Simulation summary

According to r2SCAN+rVV10, the tetragonal (P42/nmc) phase of ZrO2 doped with Pr on 18.8% of cation sites, with 4.69% of the O sites vacant for charge compensation (0 GPa, Zr26Pr6O61 quasirandom supercell, single configuration) (remark: the tetragonal cell is distorted, and is tetragonal only on average; nearer to cubic than to tetragonal) has an average Born effective charge of Pr of 4.16 e, an average Born effective charge of Zr of 5.39 e and an average Born effective charge of O of -2.71 e.